When Ca on a GaSb(001) substrate is calculated with DFT (r2SCAN), the interface energy is -3.18 J/m².

When the hexagonal Zr3Al3C5(0001)/hexagonal TaS2(0001) interface is calculated with r²SCAN+rVV10, the work of separation is 2.97 J/m², the shortest distance across is 2.31 Å and the contact potential is -3.29 eV.

We ran r²SCAN+rVV10 on the trigonal Ta2C(0001)/rhombohedral InSe(0001) interface and found that its shortest distance across is 2.52 Å and its interface dipole is -0.0626 eV.

When the orthorhombic Cu2SnTe3(101)/cubic Ir(111) interface is calculated with r²SCAN+rVV10, the work of separation is 2.37 J/m², the shortest distance across is 2.58 Å and the contact potential is -1.41 eV.

When PtSe2 on Mo0.5W0.5S2 is calculated with r²SCAN+rVV10 with HSE06 band edges, the electron barrier from the lower sheet into the upper is -0.144 eV.

We ran r²SCAN+rVV10 on the cubic Rh(110)/tetragonal HfSiO4(101) interface and found that its shortest distance across is 2.11 Å and its interface dipole is 0.892 eV.

When a PdSe2/WTeS heterobilayer is calculated with r²SCAN+rVV10, the binding energy is 16.0 meV/Å², the spacing is 3.25 Å and the interface dipole is -0.0247 eV.

When a film of orthorhombic ZrSi2(010) on orthorhombic Ca3SiO(100) is calculated with r²SCAN+rVV10 with HSE06 band edges (remark: this method failed a lab check: a barrier's change between two metals on one substrate), the electron barrier is 0.911 eV and the hole barrier is -0.358 eV.

We ran r²SCAN+rVV10 on the cubic PrMg(100)/cubic Fe(100) interface, lattice match 4 and found that its work of separation is 2.24 J/m², its shortest distance across is 2.63 Å and its contact potential is -1.22 eV.

When the orthorhombic NiSb2(101)/hexagonal MoP(10-10) interface is calculated with r²SCAN+rVV10, the work of separation is 1.41 J/m², the shortest distance across is 2.35 Å and the contact potential is -0.667 eV.

We ran r²SCAN+rVV10 with HSE06 band edges on cubic Si(111)/rhombohedral YOF(01-12), lattice match 2 and found that its valence offset (film less substrate) is 3.48 eV and its conduction offset (film less substrate) is -2.07 eV.

When P-3m1 Pr2O3(0001) on F-43m BP(111)B is calculated with r²SCAN+rVV10 with HSE06 band edges (remark: 4f levels left out), the valence offset (film less substrate) is -2.65 eV and the conduction offset (film less substrate) is 0.593 eV.

When the Sc3Mo/a-ZrO2 interface is calculated with DFT (r2SCAN) (remark: a learned potential made the glass; this method failed a lab check: effective work function on HfO₂), the effective work function is 3.62 eV.

When Dy on CdTe(110) is calculated with r²SCAN with HSE06 band edges (remark: this method failed a lab check: a barrier's change between two contacts on one III–V crystal; this method failed a lab check: a barrier's change between two nitrides or other such compounds on Si or Ge; 4f levels left out), the electron barrier is -0.123 eV and the hole barrier is 1.37 eV.

We ran r²SCAN with hybrid band edges on GaN with an a-Al0.5Ti0.5O1.07N0.46 overlayer (remark: a learned potential made the glass) and found that its hole barrier is 0.315 eV.

We ran HSE06 + spin-orbit coupling on Si0.78125Ge0.21875/Si0.90625Sn0.09375 on Si0.25Ge0.75(001) and found that its calculated first layer's gap is 0.705 eV.